Computed values

Compound  Symmetry  Case  Method  DOS within ~0.4 eV of E_F [states/eV per atom]
Y8SbAs3Te4  #166  neutral H interstitial defect (H_{i}), 32 atoms per supercell  DFT-PBEsol  0.345